First-principles data

## KLiO (space group P4/nmm)
r2SCAN+rVV10 results
net magnetic moment: 0.0 μB per atom

## RuKP (space group P4/nmm, no. 129)
r2SCAN+rVV10 results
net magnetic moment: 0.0 μB per atom

## SnPbO$_4$ (space group P2/c, no. 13)
r2SCAN meta-GGA results
net magnetic moment: 0.0 μB per atom

## ZrHfO$_4$ (space group P2$_1$/c, no. 14)
r2SCAN+rVV10 results
net magnetic moment: 0.0 μB per atom